## WNbV<sub>2</sub>C<sub>3</sub> (R3m)
GGA-PBEsol results
mean density of states in a window of roughly ±0.2 eV centred on E<sub>F</sub>: 0.531 states/eV per atom

## CrGa<sub>12</sub> (Im-3)
SevenNet-l3i5 (machine-learned potential) results
v<sub>L</sub> (polycrystal): 3.284 km s⁻¹
isotropic aggregate V<sub>S</sub>: 1.212 km s⁻¹
Debye characteristic temperature from elastic data: 157.6 K

## Lu2SSe2 (Immm), +1% uniaxial strain along [001]
SevenNet-0 (machine-learned potential) results
mean atomic volume: 26.5 Å³/atom

## C12H30I4N2 (C2/m), at 6 GPa
HISS+SOC results
m<sub>e</sub>*: 1.35 m_0

## ZrCo<sub>2</sub>Sb<sub>2</sub> (P-3m1), at a pressure of 3 GPa
WC results
mean density of states in a window of roughly ±0.2 eV centred on E<sub>F</sub>: 0.774 states/eV per atom

## In<sub>3</sub>Ga<sub>5</sub>As<sub>8</sub> (R3m), at a pressure of 1 GPa
mBEEF results
theoretical bandgap: 0.20 eV

## MgNa<sub>2</sub>SnS<sub>4</sub> (P-42m)
LDA results
remark: doubtful
directionally averaged hole effective mass (harmonic mean): 1.731 m_0

## TlNiInF6 (P312)
optB88-vdW results
highest spin magnetic moment among all atomic sites: 1.681 Bohr magnetons